Q: What does GGA-PBEsol give for CuPd2Sn (No. 225)?
A: The lowest optical phonon at the zone centre (negative if imaginary) is 126.6 cm⁻¹.

Q: What does MN12-SX give for purple plague (AuAl2) (No. 225) (biaxially strained by +2.4% in the (001) plane)?
A: The calculated band gap is 0.00 eV.
In the lab, unstrained AuAl2 (Fm-3m) shows a band gap of 0 eV (a metal, no gap).